First-principles data

sinoite (disilicon dinitride oxide), N$_{\mathrm{O}}$, charge +1, Cs symmetry by PBEsol at r²SCAN's lattice => mean distance from N to 2 Si neighbours (for the defect's N) 1.701 Å